Simulation summary

## a-InGaZnO4 at a low density of 5.53 g/cm³, O atom (neighbours Ga at 1.86 Å (which has 5 O), Zn at 2.08 Å (5 O), In at 2.25 Å (5 O); 3.36 Å from the defect) at an O vacancy holding one H (charge -1; as H on metal; the missing O was bonded to 3 In and 1 Ga; nearest metals Zn at 1.4 Å, In at 1.8 Å, In at 2.3 Å, Ga at 3.0 Å and Ga at 3.5 Å)
HSE06 on r2SCAN geometries results
remark: such values missed their lab check; a learned potential made the glass; metals trap two of the electrons, and in HSE06 such forms are almost never as stable as charge +1; includes a lasting rearrangement of the glass
¹⁷O quadrupole coupling C_Q (eQV_zz/h): 5.28 MHz
quadrupolar asymmetry parameter ηQ: 0.78